First-principles data

Formula	Symmetry	System	Method	Remark	Substitution energy [eV]
rock-salt tin selenide	No. 225	Te_{Sn}, 1 in 16	N12	doubtful	1.47
Co2Al2Si	No. 164	Pb_{Al}, 1 in 12	SevenNet-l3i5 (machine-learned potential)	-	2.11
WTi2SiC4	No. 156	Ta_{W}, 1 in 4	r²SCAN	-	-1.46
Pd	Fm-3m	Ti substituting for Pd, 1 in 27	r²SCAN	-	-3.55
CaPdPtGe2	No. 67	Si_{Ge} (5-fold site), 1 in 12	r²SCAN	-	-0.31
Tl4Br3At	Cmmm	Pb substituting for Tl (next to 2 At and 4 Br), 1 in 16	PET-MAD-S 1.6 (machine-learned potential)	-	0.46
Ba3MgAg2	No. 123	Au_{Ag}, 1 in 8	MS-PBEl	doubtful: it includes the strain energy of another functional's geometry	-0.90
La4PtSeS2	No. 10	I_{Se}, 1 in 4	r²SCAN	-	1.99
Ge2SbTe4	No. 2	Cl_{Te} (5-fold site), 1 in 20	AM05	doubtful: it includes the strain energy of another functional's geometry	-1.03
Mg7Sb	No. 225	Cd_{Mg} (next to 12 Mg), 1 in 28	SOGGA	-	-0.41
stannite-type Cu2HgSnTe4	-	Se_{Hg}, 1 in 4	r²SCAN	-	1.50
Ti4SnPN2	No. 187	Zr_{Ti} (site 2 of 2), 1 in 16	HSE	-	0.09
Y4AsSe3	Cmmm	I substituting for Se (site 1 of 2), 1 in 12	PET-MAD-S 1.6 (machine-learned potential)	-	2.37
AgInSe2 (silver indium selenide)	No. 166	Cu_{Ag}, 1 in 7	GGA-PBEsol	-	0.31
AgNCO	P21/m	B substituting for N, 1 in 12	HSE06+D3(BJ)	doubtful: it includes the strain energy of another functional's geometry	2.96
Ga7P3Sb4	No. 8	Cd_{Ga} (site 1 of 7), 1 in 21	r2SCAN+D3(BJ)-ATM	doubtful: it includes the strain energy of another functional's geometry	0.88